Computed values

Task: estimate the r2SCAN meta-GGA result for VNi14Sb (vanadium nickel antimonide) in P4/mmm, No. 123.
Answer: site moments (V) -0.96 μB

Q: What does r2SCAN meta-GGA give for PuAu2Zn3 in P6/mmm?
A: The site moments (Pu) is 5.16 μB.

Task: estimate the r2SCAN meta-GGA result for LaEuIr2B2N2 in P4mm, No. 99.
Answer: site moments (Eu) 6.45 μB

Task: estimate the r²SCAN+U result for Cs3Na2UCl9 (cesium sodium uranium chloride) in P-3m1, No. 164.
Answer: site moments (U) 1.88 μB

Task: estimate the r²SCAN+rVV10 result for Sr6AlSb2 in P-62m.
Answer: site moments (Al) -0.08 μB

Q: What does r2SCAN meta-GGA give for Mn2Ru intermetallic in Cmcm, No. 63?
A: The site moments (Ru) is 0.10 μB.

Task: estimate the r2SCAN meta-GGA result for Sr8CoMn2N8 in C2/m.
Answer: site moments (Co) -1.63 μB and site moments (Mn) 1.22 μB

Task: estimate the r2SCAN meta-GGA result for VMnCoSi (vanadium manganese cobalt silicide) in F-43m, No. 216.
Answer: site moments (V) 0.59 μB, site moments (Mn) -0.59 μB and site moments (Co) 1.05 μB

Q: What does r2SCAN meta-GGA give for MnRu3Al2 intermetallic in Cmmm, No. 65?
A: The site moments (Mn) is 3.20 μB.

Task: estimate the r²SCAN+rVV10 result for C26H28CoF2N4O10 in P-1, No. 2.
Answer: site moments (Co) 2.59 μB

Q: What does r²SCAN+U give for RbNa2PuI6 (rubidium sodium plutonium iodide) in R3, No. 146?
A: The site moments (Pu) is 4.93 μB.

Task: estimate the r²SCAN+rVV10 result for BaAu2SbSe4 in I222, No. 23.
Answer: site moments (Sb) 0.07 μB and site moments (Se) 0.11 μB

Task: estimate the r2SCAN meta-GGA result for V4Mn3Ru intermetallic in Pmmm, No. 47.
Answer: site moments (Ru) 0.64 μB

Task: estimate the r2SCAN meta-GGA result for Fe3Co intermetallic in P4/mmm, No. 123.
Answer: site moments (Co) 1.92 μB

Q: What does r2SCAN meta-GGA give for Zr6CrAs2 (zirconium chromium arsenide) in P-62m, No. 189?
A: The site moments (Cr) is 2.42 μB.

Task: estimate the r²SCAN+rVV10 result for Mn3CrTe8 (manganese chromium telluride) in R-3m, No. 166.
Answer: site moments (Mn) 3.56 μB and site moments (Cr) 2.99 μB